DFT results

## rhombohedral Zn3CdMgSe5 [R3m, no. 160]
r2SCAN+rVV10 results
formation energy: -0.91 eV/atom

## monoclinic Mg3HgTe3Se [Pm, no. 6]
PBEsol results
formation energy: -0.71 eV/atom

## ilmenite-type calcium tin oxide
r2SCAN+D3(BJ) results
formation energy: -2.55 eV/atom

## InAu2Al [P4/mmm]
AM05 results
formation energy: -0.12 eV/atom